DFT results

Calculations on BaCrO3 in P4/mbm with r2SCAN+U yield a magnetic moment per atom of 0.0 μB/atom.